Computed values

Compound & System & Theory & Remark & new O–Hf bond length in the product [Å] \\
\hline
HfF4(100) & ligand transfer F* + HCOOH → HCOO* + HF, which hands HCOO to a top Hf atom (originally bonded to 6 F), simulation cell with a 1.52 nm² cross-section parallel to the surface & r2SCAN+rVV10 & the product has a lower form & 2.20 \\